At the r²SCAN level, ZrCrSb (Pnma) shows a volume of 20 Å³/atom.